DFT results

[OFR2] ordered TaTe₁.₇₅S₀.₂₅ in Pm (remark: doubtful: it includes the strain energy of another functional's geometry): energy of mixing from TaS2 and TaTe2 in the R3m structure = -3.161 meV/atom
[PET-OMat-S (machine-learned potential)] MnAu2 in Pnma, neutral Au vacancy (site 2 of 2), 24-atom cell, Au-rich: formation energy = 0.99 eV
[SG4] CdSeTe₇Zn₇ in Pm, neutral vacancy on the tellurium sublattice (site 1 of 7), 32-atom host supercell, chemical potentials taken from the elemental phases (remark: doubtful: it includes the strain energy of another functional's geometry): formation energy = 3.44 eV
[G0W0+BSE] Zn2ZrTi3O10 in Cm: binding energy of the lowest direct exciton = 0.847 eV, energy of the lowest bright exciton = 4.174 eV, refractive index at 589 nm with excitons = 2.179
[HSE06] Zr3PtCu2Al3 in P-62m, (10-10) surface, 5.7 Å film: computed band gap = 0.00 eV
[r²SCAN] YSc2GaN in P4/mmm: density of states within about 0.4 eV of the Fermi level = 0.441 states/eV per atom
[MACE-MPA-0 (machine-learned potential)] Ta2GaC MAX phase in P63/mmc, Pb substituting for Ta, 1 in 16: substitution energy = 4.00 eV
[r²SCAN] GeN₃Sc₄ in P6₃/mmc, tin-for-germanium substitution, substituted fraction x = 1/6: lattice constant a = 3.216 Å, lattice constant c = 24.03 Å, mean distance from the doped site to its 12 nearest neighbours = 3.086 Å, change in volume per atom = 0.969 %
[TPSSh] AsBiO₅Sr in P-1, nitrogen-for-oxygen substitution (site 5 of 5), substituted fraction x = 1/30: computed widest gap near the Fermi level = 2.503 eV, computed gap between filled and empty levels = 1.636 eV, net spin moment of the cell = 1 μB, largest spin moment on one atom = 0.475 μB
[r²SCAN] As₂PSbY₄ in Cmmm: mean distance from P to its 6 nearest neighbours = 2.855 Å
[r2SCAN+D3(BJ)] PbZnTe2 in P3m1, sheet, 2 layers: cleavage energy = 0.26 J/m²
[LDA] VAu3 in I4/mmm: density of states within about 0.4 eV of the Fermi level = 0.899 states/eV per atom, largest spin moment on one atom = 2.018 μB